First-principles data

With PBEsol, we obtain for FePtPdNi in Pmm2 (-1.2% biaxial strain in the (100) plane) a longest distance from Ni to its first shell of neighbours of 2.669 Å and a strain normal to the (100) plane of 1.425 %.